First-principles data

Crystal & Space group & System & Method & Result \\
\hline
Co₃NiSi₈ & I4/mmm & +2% isotropic strain within the (001) plane & GFN1-xTB (tight binding) & strain energy per atom 5.352 meV atom⁻¹; average of the two in-plane principal stresses (tension taken as positive) 2.979 GPa \\
InGaAlP₃ & P3m1 & +4.5% [0001]/[11-20] shear strain & r2SCAN & strain energy per atom 5.598 meV atom⁻¹; σ_shear 1.797 GPa \\
BaSrZr₂O₆ & P4/mmm & -2% isotropic strain within the (001) plane & PET-OMAD-S (machine-learned potential) & strain energy per atom 13.58 meV atom⁻¹; average of the two in-plane principal stresses (tension taken as positive) -7.923 GPa \\
ordered Hf₀.₂₅Ti₀.₇₅O₂ & Cm & +6.75% [100]/[010] shear strain & GFN1-xTB (tight binding) & strain energy per atom 5.635 meV atom⁻¹; σ_shear 2.423 GPa \\
GaSc₃O₆ & R3 & -0.5% isotropic strain within the (0001) plane & optB88-vdW & strain energy per atom 0.595 meV atom⁻¹; average of the two in-plane principal stresses (tension taken as positive) -1.889 GPa \\
RuIn3 & P42/mnm & +3% uniaxial strain along [001] & PBE & strain energy per atom 4.136 meV atom⁻¹; uniaxial stress (+ tensile, − compressive) 2.215 GPa \\
beta-tungsten disilicide & - & -2.4% isotropic strain within the (0001) plane & PBE & strain energy per atom 22.18 meV atom⁻¹; average of the two in-plane principal stresses (tension taken as positive) -11.15 GPa \\
Pb₂ZrTaO₆ & P4/mmm & -2.25% isotropic strain within the (001) plane & SevenNet-l3i5 (machine-learned potential) & strain energy per atom 15.53 meV atom⁻¹; average of the two in-plane principal stresses (tension taken as positive) -8.148 GPa \\